| Formula | Symmetry | System | Theory | Density of states within about 0.2 eV of the Fermi level [states/eV per atom] | Mean Fermi velocity [10⁵ m/s] |
|---|---|---|---|---|---|
| trigonal BaSi2 | P-3m1 | -1.6% uniaxial strain along [11-20] | rSCAN | 0.283 | 5.835 |